First-principles data

r²SCAN ΔSCF on r²SCAN+rVV10 geometries run on clean (100)-oriented MgO surface, surface Mg atom (bonded to 5 O, and to Cl of the adsorbate; level with the adsorbate-free surface's top heavy atom) beside intact adsorbed SiMe3Cl, surface coverage 0.71 nm⁻² (remark: its lab check passed, but had no case like this; its calibration, in a metal, may not carry over; at best metastable, as a reacted form is lower) finished: Mg 2p3/2 core-level binding energy (CLBE, from the surface's pre-adsorption vacuum level, aligned to one measured peak) = 53.75 eV